Within PET-OMAD-S (machine-learned potential), ordered Hf0.5Ti0.5 (R-3m, rhombohedral) is found to have a relative energy vs. the C2 polymorph of 75.99 meV per atom.
Within PBEsol+D3(BJ), natrite (Na2CO3) (under biaxial strain of -1.5% in the (001) plane) (remark: doubtful) is found to have an orientationally averaged effective hole mass (harmonic average) of 2.664 mₑ.
Within GW (G₀W₀@PBE), tetragonal BiOBr (P4/nmm) is found to have a calculated lowest direct band-gap energy E_dir of 3.531 eV. In experiments on it, the smallest direct gap is 3.0 eV (293 K, optical absorption).
Within r2SCANh, H2TeO3 (P1, triclinic) is found to have a calculated lowest direct band-gap energy E_dir of 4.834 eV.
YScSi2O7 (C2, monoclinic) was studied in GW (G₀W₀@PBE), where its calculated band gap E_g equals 7.63 eV.
Within DFT-LDA, Pb2ZrTiO6 (Pmm2, orthorhombic) (under biaxial strain of -0.75% in the (100) plane) is found to have an electron effective mass of 0.30 mₑ.
Within DFT-LDA, Pt3Pd3Si2 (Pmmm, orthorhombic) is found to have a N(E) within ~0.2 eV of E_F of 0.326 states/eV per atom.
Cu2F3 (R-3c) (on the lattice of Ag2F3) was studied in HSEsol, where its net magnetization equals 0.20 μB per atom.
In2PBi (R3m, rhombohedral) was studied in PET-OMAD-S (machine-learned potential), where its average volume per atom equals 31.2 Å³ per atom.
WSiGeO6 (P2, monoclinic) was studied in TPSS (remark: doubtful: it includes the strain energy of another functional's geometry), where its formation enthalpy equals -1.83 eV per atom.
InGaAl2N4 (I-4) was studied in GW (G₀W₀@PBE), where its calculated lowest direct band-gap energy E_dir equals 3.480 eV.
Within DFT (PBEsol), stannite Cu2CdSnS4 ((001)-plane biaxial strain: +2.4%, cell clamped out of plane) is found to have a total energy per atom referenced to zero strain of 10.72 meV per atom and a half-trace of the in-plane stress tensor (compression negative) of 3.481 GPa.
Within DFT (PBEsol), NaAgClBr (R3m) (+1.5% biaxial strain in the (0001) plane) is found to have a (0001) out-of-plane strain of -1.935 %.
IrCoSi2 (P21, monoclinic) was studied in DFT (PBE), where its minimum distance from Si to its nearest neighbors equals 2.343 Å and its maximum first-shell Si–neighbour separation r_max equals 2.956 Å.
InHgO (Cmme, orthorhombic) was studied in DFT (PBE), where its N(E) within ~0.4 eV of E_F equals 0.407 states/eV per atom.
Co2ZrSnH6 (Amm2, orthorhombic) (ISPIN = 1) was studied in DFT (r2SCAN) (remark: doubtful: it includes the strain energy of another functional's geometry), where its total energy with respect to the ferromagnetically initialised solution equals 189.2 meV per Co atom.
Within DFT (PBEsol), a sheet of Ge2SSe (+0.5% uniaxial strain in its plane, at right angles to a shortest lattice vector) is found to have a valence band maximum below the vacuum level of 4.43 eV.
Within DFT-LDA, β-Cu2Se is found to have a bulk modulus K of 110 GPa.
PdNiGe2 (Pmc21, orthorhombic) was studied in DFT-LDA, where its N(E) within ~0.2 eV of E_F equals 0.251 states/eV per atom.
Sc3InGaN5 (Cm, monoclinic) (under biaxial strain of +2.4% in the (001) plane) was studied in DFT (r2SCAN), where its calculated band gap E_g equals 1.43 eV.
NbCl2I2 (Immm, orthorhombic) was studied in rev-vdW-DF2, where its average volume per atom equals 29.8 Å³ per atom.
InTe (Fm-3m, cubic) was studied in LAK (remark: doubtful), where its Fermi-surface average of v_F equals 8.732 10⁵ m/s.
ZrSi5C4Ge2 (P3m1, trigonal) was studied in SevenNet-0 (machine-learned potential), where its formation enthalpy equals 0.08 eV per atom.
Within B3LYP, InAlAsBi (R3m, rhombohedral) is found to have a calculated band gap E_g of 0.36 eV.